- ordered Hf0.5Ti0.5S2 [P-3m1]: HSE03 theoretical band gap 0.7 eV
- ordered Zn0.5Cd0.5Te [R3m], +2.25% biaxial strain in the (0001) plane, other dimensions held: bond-order (force field) energy relative to the unstrained cell 10.21 meV/atom, mean in-plane stress, positive in tension 2.212 GPa